Computed values

yttrium cyanamide (space group R-3c), (11-20)-oriented surface, top layer CN4, then 2 C | r²SCAN | outer atoms move out from slab middle (C): -0.02 Å
Sr4BiPO (space group I4mm), (100)-oriented surface, top layer Sr4BiPO, then Sr4BiPO | r2SCAN+rVV10 | outer atoms move out from slab middle (P): -0.47 Å | outer atoms move out from slab middle (O): -0.02 Å | outer atoms move out from slab middle (Bi): 0.06 Å
Hf3TaC4 (space group R-3m), (01-18)-oriented surface, top layer Hf3TaC4, then Hf3TaC4 | r²SCAN | outer atoms move out from slab middle (C): 0.00 Å | outer atoms move out from slab middle (Hf): -0.07 Å | outer atoms move out from slab middle (Ta): -0.22 Å
indium sulphide (space group R-3c), (01-12)-oriented surface, top layer S, then In | r²SCAN | outer atoms move out from slab middle (S): 0.09 Å
rock salt scandium monoselenide, (110)-oriented surface, top layer half a layer of ScSe, then ScSe | r²SCAN | outer atoms move out from slab middle (Sc): -0.42 Å | outer atoms move out from slab middle (Se): 0.14 Å
La5Si2Bi2 (space group Cmce), (001) surface, ending in 2 La over Si | r2SCAN+rVV10 | outer atoms move out from slab middle (La): -0.25 Å
Chevrel phase YbMo6Se8, (11-20)-oriented surface, top layer half a layer of Se, then half a layer of Se and Mo | r²SCAN | outer atoms move out from slab middle (Se): 0.06 Å
Ca4Ag3Bi (space group R-3m), (01-18)-oriented surface, top layer Ag, then Ca | r²SCAN | outer atoms move out from slab middle (Ag): -0.44 Å
Ca2RhZn3 (space group R-3m), (0001)-oriented surface, top layer half a layer of Rh, then Ca | r²SCAN | outer atoms move out from slab middle (Rh): -0.69 Å
Cr2VS4 (space group C2/m), (20-1)-oriented surface, top layer S, then Cr | r²SCAN | outer atoms move out from slab middle (S): 0.01 Å
RuAl2 (space group I4/mmm), (001)-oriented surface, top layer Al, then Ru | r²SCAN | outer atoms move out from slab middle (Al): -0.07 Å
Ga2SbP (space group I-42d), (001)-oriented surface, top layer half a layer of Ga, then SbP | r²SCAN | outer atoms move out from slab middle (Ga): -1.15 Å
DyAsTe (space group Pnma), (001) surface, ending in Dy over Te | r²SCAN | outer atoms move out from slab middle (Dy): -0.40 Å
Ba2YInTe5 (space group Cmc2_1), (010)-oriented surface, top layer Te, then Te | r2SCAN+rVV10 | outer atoms move out from slab middle (Te): -0.01 Å
alpha-lanthanum(III) sulfide, (101)-oriented surface, top layer La (out of LaS), then S (out of LaS) and S | r2SCAN+rVV10 | outer atoms move out from slab middle (La): -0.47 Å
ferrous tantalate (space group P4_2/mnm), (100)-oriented surface, top layer 2 O, then O | r2SCAN+U | outer atoms move out from slab middle (O): 0.08 Å